Formula	Symmetry	Case	Method	Remark	Result
F-covered monoclinic ZrO2(-111), 18.0 F atoms/nm²	-	reaction Zr* + 4 F* + 3 C2H6(g) → Zr vacancy + ZrF(C2H5)3(g) + 3 HF(g) at a top Zr atom (originally bonded to 6 F; already out on the surface, 6.4 Å from its lattice site), in a rebuilt form of the surface, 1.33 nm² cell	rev-vdW-DF2//r2SCAN+rVV10	r2SCAN+rVV10 missed its lab check on which materials etch; the last uptake includes an O atom's return to its site; the surface has many rebuilt forms, and lower ones may exist; the surface is metastable, as it has a lower form	overall reaction energy per atom removed 9.47 eV
Ir in place of one Ti atom 4.2 Å below the TiN(100) surface	-	-	rev-vdW-DF2	this method missed its lab check on pure metals	substitution energy of Ir for Ti relative to bulk Ir and bulk Ti 6.93 eV
Si(100)-(2×1):H surface (one H per dimer atom) after substitution of Br for H at 0.8 sites/nm²	-	recoil ejection of SiBr from the surface, kick along the outward normal to the group SiBr as a whole, which has 3 Si-Si bonds to the surface and whose Si lies 2.08 Å below the highest atom, 1.18 nm² cell at 0 K	r2SCAN molecular dynamics	this method missed its lab check on differences between elements' cohesive energies; a weaker kick already tears the group apart; the threshold for a recoil of one of its atoms alone could be quite different	threshold recoil energy (at which the Si leaves as Si) 18.5 eV
non-crystalline In-Ga oxide of metal composition In:Ga = 1:1	-	O atom (bonded to 1 In and 3 Ga; 2.95 Å from the defect) at an O vacancy holding two H (charge +2; as one H on metal and a hydroxyl; the missing O was bonded to 3 Ga; nearest metals Ga at 1.9 Å, Ga at 2.0 Å, Ga at 2.4 Å, In at 3.3 Å and Ga at 3.3 Å)	LAK on r2SCAN geometries	such values missed their lab check; a learned potential made the glass	NQCC C_Q for ¹⁷O -3.16 MHz
wurtzite GaN	-	nearest-neighbor Al_{Ga}–Si_{Ga} pair, charge +1, Cs symmetry, local vibrational mode: the 6th highest of 9 found about its light atoms, in a phonon gap	DFT (r2SCAN)	its lab check passed, but had no case like this; further local modes may be missing	²⁸Si→³⁰Si isotope shift of the harmonic frequency for the defect's Si atom -2.9 1/cm
wurtzite ZnO	-	As_{O} center, net spin 0 μB at charge +5 and 1 μB at charge +4, in a metastable form at charge +5	HISS	it has rearranged away from the named sites; one charge is never the lowest (negative U); the same atoms are lower as another defect; an unsure charge correction; this method missed its lab check	(5+/4+) CTL above the VBM 1.62 eV; (5+/4+) CTL below the CBM 1.84 eV
non-crystalline Ga-Zn oxide of metal composition Ga:Zn = 5:1	-	O atom (neighbours Ga at 1.83 Å (which has 4 O), Ga at 1.93 Å (5 O), Ga at 1.94 Å (5 O)), defect-free, quenched sample 8	HSE06 ΔSCF on r2SCAN geometries	not checked against measurements; a learned potential made the glass	EB(O 1s) − ⟨EB(O 1s, defect-free film)⟩ -0.32 eV
TaP	I4_1md	(001) cleavage, NbAs-type structure, cut between atomic planes 1.90 Å apart, with Ta outermost on one side and P on the other	RPBE on rescaled r2SCAN geometries	not checked against measurements; may be of another magnetic state; the clean faces are a reconstruction, which may need heat to form	work of cleavage into two relaxed (1×1) surfaces 3.00 J m-2
the reaction Si2H6* → 2 SiH3* on Ni/Si-terminated NiSi(010) (axes b < a < c)	-	-	RPBE//rev-vdW-DF2	an adsorbate has partly split	ETS − EIS, with the adsorbed reactant as initial state 0.34 eV
the gas-phase ligand exchange Nb(CH3O)5 + SiH3N(CH3)2 → Nb(N(CH3)2)(CH3O)4 + SiH3OCH3	-	-	r2SCAN-D4//ωB97X-D3(BJ)	not checked against measurements	singlet TS enthalpy at 298 K with respect to the isolated reactants (step 2 of 2) -4.3 kJ/mol
atomic H adsorbed on Al-terminated γ-TiAl(110) precovered with 17.5 F per nm²	-	1.37 nm² cell	rev-vdW-DF2	the surface itself rearranges; the layer has a lower arrangement that the search missed; the search may have missed a lower arrangement of the layer; may include a further rebuilding of the surface	net adsorbate charge (Bader partitioning of the electron density) -0.81 e; work function change upon adsorption, ΔΦ -0.02 eV; highest unscaled harmonic adsorbate frequency ω_max 1260 1/cm
aqueous-phase oxidation of the germanium–hydrogen bond of Ge(GeH3)2F-H, a cluster representing germanium, by peroxyacetic acid	-	3 further explicit waters, etchant at 1 mol/L, multistep oxidation	PBE0-D3(BJ)/SMD//B3LYP-D4	this method missed its lab check	Gibbs energy of the second transition state relative to the separated reactants (Ge-O forms, H-O forms, Ge-H breaks and O-O breaks, 25 °C) 99.1 kJ/mol
dimer-reconstructed Ge(100)-(2×1) surface with each dimer atom capped by one Cl	-	etch step (*Ge)GeCl3 + Br(g) → *Ge• + GeBrCl3(g) (Br• breaking the last Ge-Ge back bond; once the site has reacted with 2 Cl2), 1.28 nm² cell	HSE06-D3(BJ)//r2SCAN+rVV10 with a ωB97M-V cluster correction	r2SCAN+rVV10 missed its lab check on barriers; includes the strain of a crowded layer; semilocal DFT tends to lower or remove radicals' barriers	activation barrier relative to the adsorbed state 0.62 eV
amorphous GeSe2 network	-	reaction Ge-Se + HBr → Ge-Br + H-Se of one molecule with one Ge-Se bond, at one 2.51 Å bond picked as typical, with the attacked Ge bonded to 3 Se and 1 Ge, and the leaving Se to 3 Ge at angles of 105° and 111° to the bond, at the transition state	r2SCAN+rVV10	a learned potential made the glass; the highest of 2 saddles; a higher saddle may lie on the way	Bader atomic charge Q of the attacked germanium centre 0.84 e; Bader charge on the leaving Se atom -0.41 e; partial charge (Bader) on the molecule's Br -0.45 e; atoms-in-molecules (AIM) net charge of the transferred hydrogen 0.10 e
aqueous cleavage of the Si-O bond of Si(OH)3-OH by water (helped by acetic acid)	-	3 further explicit waters, etchant at 1 mol/L, associative path	r2SCAN-D4/SMD//B3LYP-D4	this method missed its lab check; the change with temperature is unreliable	log10 of the per-bond transition state theory rate in s⁻¹ at 80 °C in 1 M etchant 2.7
RuCl4 adsorbed on Ru(0001) precovered with 4.9 C2H5 per nm²	-	1.02 nm² cell	optB88-vdW//rev-vdW-DF2	the same calculation in rev-vdW-DF2 missed its lab check on clean surfaces; the layer rearranges into a higher form than its reference, and a lower one may exist; the layer has a lower arrangement that the search missed; the search may have missed a lower arrangement of the layer	Ead (negative = bound) -4.26 eV